{"compound": "interstitial O near the SiO2/4H-SiC interfaces on both polar faces", "system": "2.0 Å into the amorphous SiO2 from interface 2, the C face, (000-1), of 4H-SiC against SiO2, bonded to 1 O + 1 Si at charge 0, bonded to 2 Si at charge -2", "method": "HISS", "remark": "one site in one model; its rebonding leaves an atom further out short of a bond; not converged with the cell's size; its depth differs with its charge; the same calculation in HSE06 missed its lab check", "Hubbard U of the defect level, U_eff, with q = -1 as the middle charge state [eV]": 1.33}
{"compound": "O vacancy in the near-interface region of SiO2 on strained Si0.75Ge0.25(110) (matched to Si)", "system": "a-SiO2 side, 4.3 Å from interface 1, site with 2 Si nearest neighbors", "method": "HSE06", "remark": "one site in one model; this method missed its lab check", "Hubbard U of the defect level, U_eff, with q = +1 as the middle charge state [eV]": -2.12}
{"compound": "near-interface N_O in an a-Al2O3/a-InGaZn4O7 stack", "system": "interface 1, depth 1.0 Å into a-InGaZn4O7, CN(Al) = 1, CN(Ga) = 2, CN(Zn) = 1", "method": "HSE06", "remark": "one site in one model; includes a wider rearrangement of the stack; this method missed its lab check", "Hubbard U of the defect level, U_eff, with q = +2 as the middle charge state [eV]": 0.60, "Hubbard U of the defect level, U_eff, with q = +1 as the middle charge state [eV]": -0.31, "Hubbard U of the defect level, U_eff, with q = 0 as the middle charge state [eV]": 0.02}
{"compound": "vacant N site close to the coherent, pseudomorphic Al0.5Ga0.5N/GaN(0001) interface", "system": "6.1 Å inside Al0.5Ga0.5N, measured from interface 1 with the Ga-polar (0001) face of GaN, bonded to 2 Al and 2 Ga", "method": "HSE06", "remark": "one site in one model; this method missed its lab check", "Hubbard U of the defect level, U_eff, with q = +2 as the middle charge state [eV]": -0.08, "Hubbard U of the defect level, U_eff, with q = +1 as the middle charge state [eV]": 2.78, "Hubbard U of the defect level, U_eff, with q = 0 as the middle charge state [eV]": 0.27}
{"compound": "near-interface Ge_Hf in an a-HfO2/a-SiO2 stack", "system": "a-HfO2 side, 0.1 Å from interface 2, site with 7 O nearest neighbors", "method": "HISS", "remark": "one site in one model; includes a wider rearrangement of the stack; involves a charge at which the stack's own anions bond to each other; not converged with the cell's size; the same calculation in HSE06 missed its lab check", "Hubbard U of the defect level, U_eff, with q = +1 as the middle charge state [eV]": -2.04}
{"compound": "near-interface In_Hf in an a-HfO2/a-InGaZn4O7 stack", "system": "a-HfO2 side, 0.6 Å from interface 2, site with 7 O nearest neighbors", "method": "TASK", "remark": "one site in one model; involves a charge at which the stack's own anions bond to each other; not converged with the cell's size; the same calculation in HSE06 missed its lab check", "Hubbard U of the defect level, U_eff, with q = 0 as the middle charge state [eV]": -0.45}
{"compound": "interface-adjacent O interstitial in the Al2O3/Al0.25Ga0.75N(0001) heterostructure", "system": "0.5 Å into the Al0.25Ga0.75N from interface 1, the Ga face, (0001), of Al0.25Ga0.75N against Al2O3, bonded to 1 Al + 3 Ga at charge +2, bonded to 1 Al + 2 Ga at charge -2", "method": "HISS", "remark": "one site in one model; includes a wider rearrangement of the stack; the defect moves or rebonds away from this site; its depth differs with its charge; the same calculation in HSE06 missed its lab check", "Hubbard U of the defect level, U_eff, with q = 0 as the middle charge state [eV]": 2.11, "Hubbard U of the defect level, U_eff, with q = -1 as the middle charge state [eV]": -0.24}
{"compound": "near-interface H interstitial in Si2N2O/Si(001)", "system": "z = 0.1 Å into a-Si2N2O (z = 0 at interface 2), nearest bonded atoms 1 N at q = +1 and 1 Si at q = -1", "method": "r²SCAN", "remark": "one site in one model; its depth differs with its charge; the same calculation in HSE06 missed its lab check", "Hubbard U of the defect level, U_eff, with q = 0 as the middle charge state [eV]": -0.93}
{"compound": "an Al vacancy near the interface of SiO2 on the polar faces of Al0.25Ga0.75N", "system": "5.9 Å into the Al0.25Ga0.75N from interface 1, the metal face, (0001), of Al0.25Ga0.75N against SiO2, at a site bonded to 4 N", "method": "HSE06", "remark": "one site in one model; a broken-symmetry spin state; this method missed its lab check", "Hubbard U of the defect level, U_eff, with q = 0 as the middle charge state [eV]": 0.54}
{"compound": "O vacancy near the interface in ZrO2/SiO2/Si(001)", "system": "a-SiO2, 0.4 Å from interface 3, the 2nd SiO2/ZrO2 interface, 1 Si + 2 Zr nearest neighbours", "method": "r²SCAN", "remark": "one site in one model; not converged with the cell's size; the same calculation in HSE06 missed its lab check", "Hubbard U of the defect level, U_eff, with q = +1 as the middle charge state [eV]": -1.62}
{"compound": "interstitial oxygen in low-density amorphous InGaZnO4 (5.53 g/cm³)", "system": "at a site where it rests at charge 0 as a peroxide ion, with O bonded to Zn at 2.00 Å, Ga at 2.05 Å, In at 2.38 Å, and O bonded to Zn at 1.97 Å, Zn at 2.11 Å", "method": "r²SCAN", "remark": "a learned potential made the glass; not checked against measurements, and a related check on crystals missed; a single hole may be bound too weakly; one site in one model; includes a lasting rearrangement of the glass", "effective correlation energy U [eV]": 0.75}
{"compound": "an O vacancy near the interface of SiO2 on Si(001)", "system": "3.1 Å into the amorphous SiO2 from interface 2, at a site bonded to 2 Si", "method": "TASK", "remark": "one site in one model; the carrier is trapped on other atoms nearby; its rebonding leaves an atom further out short of a bond; the defect moves or rebonds away from this site; not converged with the cell's size; the same calculation in HSE06 missed its lab check", "Hubbard U of the defect level, U_eff, with q = +1 as the middle charge state [eV]": -0.80}